Formula & Space group & Functional & Remark & Negative of the reaction energy (−ΔE_r) with solid S [eV per S atom] \\
\hline
Fe5CoGa2 & R3m & r²SCAN & the crystal is unstable & 2.587 \\